Simulation summary

BaSr2CaSb2O in I4mm, no. 107
functional: r2SCAN
ordinary refractive index: 2.768
index of refraction for c-polarized light: 2.691

Nb2PtSe2S4 in C2/m, no. 12
functional: r2SCAN+rVV10
vibrational free energy at 50 K: 41 meV atom⁻¹
vibrational free energy at 100 K: 38 meV atom⁻¹
vibrational free energy at 200 K: 23 meV atom⁻¹
vibrational free energy at 298 K: -2 meV atom⁻¹
vibrational free energy at 600 K: -119 meV atom⁻¹
vibrational free energy at 1000 K: -332 meV atom⁻¹

NiFeO3 in R3, at 600 K
functional: r2SCAN+U
phonon thermal conductivity (κph): 5.5 W/(m K)
monoisotopic lattice thermal conductivity: 5.5 W/(m K)
lattice thermal conductivity κL for 100 nm grains: 4.2 W/(m K)
lattice thermal diffusivity: 1.4 mm²/s
isochoric heat capacity per unit volume: 3.98 MJ/(m³ K)
Cv-weighted anharmonic phonon linewidth as % of frequency: 3.3

ordered Mg0.75Hg0.25Se in P-43m, no. 215
functional: r2SCAN and r2SCAN+rVV10
remark: signs depend on the cell's orientation
41 component of the linear electro-optic tensor r: -4.48 pm/V

Mo5As4 in I4/m
functional: r2SCAN
plasma frequency along the a axis: 2.4 eV
plasma frequency ωp along c: 4.7 eV

La3AgGeTe7 in P63, at 600 K
functional: r2SCAN+rVV10
ω at 50% κph accumulation (100 nm grains): 27 cm^-1
ω at 90% κph accumulation (100 nm grains): 71 cm^-1

A-type Pr2O3 in P-3m1, at 600 K
functional: r2SCAN
intragranular κ_lat along the a axis (grain size 100 nm): 2.2 W/(m K)
single-grain lattice thermal conductivity κl (b axis, 100 nm grain): 2.2 W/(m K)
κL along c in a single 100 nm grain: 2.0 W/(m K)

AgCuZrTe3 in C2/m
functional: r2SCAN+SOC
remark: The undoped crystal's own electrons and holes change the coefficient by 10 μV/K or more up to 10¹⁸ per cm³ at 300 K, up to 10¹⁹ at 600 K and up to 10²⁰ at 900 K, and the second set's often at heavier doping and lower temperature too. Those values hang on the gap, and on giving electrons and holes the same relaxation time. r2SCAN usually makes a gap too narrow. HSE06 gives these bands a gap of 0.54 eV
S (undoped, 300 K): 105 μV K⁻¹
S (undoped, 600 K): 34 μV K⁻¹
S (undoped, 900 K): 24 μV K⁻¹

KIO4 in I41/a, at 300 K
functional: r2SCAN
phonon thermal conductivity (κph): 1.3 W/(m K)
monoisotopic lattice thermal conductivity: 1.3 W/(m K)
lattice thermal conductivity κL for 100 nm grains: 1.1 W/(m K)
lattice thermal diffusivity: 0.66 mm²/s
isochoric heat capacity per unit volume: 1.90 MJ/(m³ K)
Cv-weighted anharmonic phonon linewidth as % of frequency: 4.0

Sr3Sc2O6 in I4/mmm, no. 139, conduction electrons
functional: r2SCAN+SOC
maximum S²σ/τ at 300 K: 6.0 ×10¹⁰ W/(m K² s)
maximum S²σ/τ at 600 K: 12 ×10¹⁰ W/(m K² s)
maximum S²σ/τ at 900 K: 17 ×10¹⁰ W/(m K² s)

pyrochlore yttrium pyrogermanate, conduction electrons
functional: r2SCAN+SOC
Seebeck coefficient S at T = 600 K and doping concentration 1e+18 cm⁻³: -446 μV K⁻¹
Seebeck coefficient S at T = 600 K and doping concentration 1e+19 cm⁻³: -253 μV K⁻¹
Seebeck coefficient S at T = 600 K and doping concentration 1e+20 cm⁻³: -93 μV K⁻¹

YNi2Si2 in I4/mmm
functional: r2SCAN
Drude plasma energy: 5.1 eV
RMS Fermi speed: 0.48 ×10⁶ m/s
total density of states at EF (spin up + spin down): 0.65 per eV per atom
electron–phonon coupling constant λ: 0.38
transport electron-phonon coupling constant: 0.43
phonon energy ħω where cumulative λtr(ω) reaches λtr/2: 19 meV

Ca3Al2N4 in Pnna, no. 52, evaluated at temperature T = 600 K
functional: r2SCAN
κph ∥ a: 2.4 W/(m K)
lattice thermal conductivity along the b axis: 3.6 W/(m K)
lattice thermal conductivity along the c axis: 2.1 W/(m K)

strontium metatantalate in P4/mmm, no. 123, positive charge carriers (holes)
functional: HSE06+SOC
Seebeck coefficient S at T = 600 K and doping concentration 1e+18 cm⁻³: 780 μV K⁻¹
Seebeck coefficient S at T = 600 K and doping concentration 1e+19 cm⁻³: 582 μV K⁻¹
Seebeck coefficient S at T = 600 K and doping concentration 1e+20 cm⁻³: 384 μV K⁻¹
Seebeck coefficient S at T = 600 K and doping concentration 1e+21 cm⁻³: 191 μV K⁻¹

pyrite-type lead(IV) oxide in Pa-3, no. 205, conduction electrons
functional: HSE06+SOC
remark: Its coefficient falls faster with doping than any band allows, so the sums have failed
Seebeck coefficient S at T = 900 K and doping concentration 1e+18 cm⁻³: -39 μV K⁻¹
Seebeck coefficient S at T = 900 K and doping concentration 1e+19 cm⁻³: -42 μV K⁻¹
Seebeck coefficient S at T = 900 K and doping concentration 1e+20 cm⁻³: -53 μV K⁻¹

Sr5OS4 in I4, no. 79, positive charge carriers (holes)
functional: HSE06+SOC
maximum S²σ/τ at 300 K: 12 ×10¹⁰ W/(m K² s)
maximum S²σ/τ at 600 K: 36 ×10¹⁰ W/(m K² s)
maximum S²σ/τ at 900 K: 55 ×10¹⁰ W/(m K² s)